| Crystal | Symmetry | System | Functional | Volume per atom [Å³/atom] |
|---|---|---|---|---|
| orthorhombic NbNiPd | Pmmm | superlattice period 1 + 1 | SevenNet-l3i5 (machine-learned potential) | 14.6 |
| CuNi | P-3m1 | 2 + 2 superlattice | SOGGA | 10.7 |